DFT results

r2SCAN predicts that H at the coincidence interface of Al(111) with Al2-terminated α-Al2O3(0001) (solute replacing the most open Al atom, one per 0.83 nm², 3:1 surface-cell coincidence, 30° rotation, strain on Al2O3 2.8% and 2.8%) (remark: not checked against measurements; an idealized interface, with no sites tried inside the Al2O3; the interface's composition is only metastable; the solute relaxes over 1 Å off that site) has a segregation energy with respect to the interstitial solute in bulk Al (negative if bound) of -0.61 eV.